At the r2SCAN level, Hf3O5F2 (P-1) shows an average surface energy of the equilibrium crystal shape of 0.90 J m⁻², an area fraction of the dominant facet family in the Wulff shape of 30 %, a flatness of the equilibrium crystal habit of 1.18, a degree of elongation of the equilibrium particle shape of 1.04, a sphericity of the equilibrium crystal shape of 0.90 and a formation energy at a particle size of 5 nm of -3.736 eV atom⁻¹.
At the r2SCAN level, Ag10AuTc(PO4)4 (I-4) shows a mass per unit volume of 6.15 g/cm³, an energy relative to competing phases of 136 meV per atom and a cohesive energy of 4.23 eV atom⁻¹.
According to r2SCAN, Ni5Al4As2 (P-3m1) has a ΔH_f of -0.5 eV atom⁻¹.
At the HSE06 level, CuMgAsO4 (Cmcm) shows a computed band gap of 2.1 eV.
At the RPBE level, a (013) slab of NiTh2N3 (Immm) shows a RPBE adsorption energy of H of -0.70 eV.
At the r2SCAN level, ordered MgSe0.8125S0.1875 (P63/mmc) shows an atomic volume of 20 Å³/atom.
At the PBEsol level, MgTi2B6 (C2/m) shows a mass per unit volume of 3.93 g/cm³, an energy relative to competing phases of 30 meV per atom and a N(E_F) of 0.17 per eV per atom.
At the r2SCAN+rVV10 level, Hf3TeSe (P4/mmm) shows a ΔH_f of -0.9 eV atom⁻¹.
At the r2SCAN level, a (001) slab of LaSn (Cmcm) shows a surface energy of 0.8 J m⁻².
At the r2SCAN+rVV10 level, a (110) slab of BaSn2Bi (P4/mmm) (remark: perhaps lowered by a distortion) shows a surface energy of 0.5 J m⁻².
According to r2SCAN, ordered In0.5Al0.5F2 (Cmcm) has a computed band gap of 3.1 eV.
According to r2SCAN+rVV10, NaCa3MgOs2Si2 (P4/nmm) has a shear modulus of elasticity of 26 GPa and a Young's modulus E of 62 GPa.